a-InGaZnO4 at a low density of 5.24 g/cm³, O atom (bonded to 2 In and 2 Ga; to 1 In and 2 Ga without the defect; 3.04 Å from the defect) at an O vacancy holding two H (charge +2; as one H on metal and a hydroxyl; the missing O was bonded to 2 Ga and 2 Zn; nearest metals Ga at 1.8 Å, Ga at 1.9 Å, Zn at 2.6 Å, Zn at 3.4 Å and Zn at 3.6 Å) / HSE06 on r2SCAN geometries (remark: such values missed their lab check; a learned potential made the glass; includes a lasting rearrangement of the glass) / ¹⁷O C_Q: -3.33 MHz